Simulation summary

Formula  Symmetry  Functional  Result
K₂PaNbO₆  No. 99  r2SCAN meta-GGA  Nb 4d orbital occupancy per atom 2.6; centroid of the occupied Nb 4d PDOS (E_VBM = 0) -3.30 eV; O 2p orbital occupancy per atom 4.8; centroid of the occupied O 2p PDOS (E_VBM = 0) -1.95 eV
La₂Pd₃PtP₄  No. 115  r2SCAN meta-GGA  La 5d orbital occupancy per atom 2.2; occupied La 5d band centre relative to E_F -3.18 eV; La 4f orbital occupancy per atom 0.2; occupied La 4f band centre relative to E_F -2.23 eV; Pd 4d orbital occupancy per atom 9.1; occupied Pd 4d band centre relative to E_F -4.07 eV
Ru₂AlSn  No. 225  r2SCAN meta-GGA  Ru 4d orbital occupancy per atom 7.7; occupied Ru 4d band centre relative to E_F -2.10 eV; Al 3p orbital occupancy per atom 2.0; occupied Al 3p band centre relative to E_F -4.00 eV; Sn 5s orbital occupancy per atom 1.1; occupied Sn 5s band centre relative to E_F -8.78 eV
Ba₂BN₂Br  No. 166  r2SCAN+rVV10  Br 4p orbital occupancy per atom 5.7; centroid of the occupied Br 4p PDOS (E_VBM = 0) -3.26 eV
Sr2SnBi4  I4/mmm  r2SCAN+rVV10  Sn 5s orbital occupancy per atom 1.8; occupied Sn 5s band centre relative to E_F -6.90 eV; Sn 5p orbital occupancy per atom 2.6; occupied Sn 5p band centre relative to E_F -2.51 eV; Bi 6s orbital occupancy per atom 1.9; occupied Bi 6s band centre relative to E_F -10.83 eV
Nd4MgIr  F-43m  r2SCAN meta-GGA  Nd 5d orbital occupancy per atom 2.3; occupied Nd 5d band centre relative to E_F -1.42 eV; Ir 5d orbital occupancy per atom 8.1; occupied Ir 5d band centre relative to E_F -2.63 eV
La₄MgAl₂  No. 166  r2SCAN meta-GGA  La 5d orbital occupancy per atom 2.3; occupied La 5d band centre relative to E_F -1.27 eV; La 4f orbital occupancy per atom 0.1; occupied La 4f band centre relative to E_F -0.84 eV; Al 3p orbital occupancy per atom 2.2; occupied Al 3p band centre relative to E_F -1.24 eV
Y₆Fe₂Sn  No. 71  r2SCAN meta-GGA  Sn 5p orbital occupancy per atom 3.2; occupied Sn 5p band centre relative to E_F -2.27 eV